First-principles data

[r²SCAN] intact O2 molecule in the interstitial space of amorphous In–Ga–Zn oxide (In/Ga/Zn = 2/3/1), charge -1, as a superoxide ion, with O bonded to Zn at 2.08 Å, and O bonded to Zn at 2.19 Å, In at 2.27 Å (remark: a learned potential made the glass): O-O bond length = 1.313 Å, highest harmonic wavenumber of the defect's atoms, with the host held = 1216 cm-1, mean Bader charge of that O = -0.39 e
[HSE] alpha-AlF3 [R-3c], interstitial Ni (remark: a lower state may be missing; this method missed its lab check on levels): emission width at 300 K (electron capture at charge +2) = 0.90 eV